Within PBE0-D3(BJ)//ωB97X-D3(BJ), gaseous MnCp(CO)2(NH3)⁺ (doublet, cation of: amminedicarbonyl(cyclopentadienyl)manganese) is found to have an electronic energy of the sextet relative to the doublet of 0.61 eV.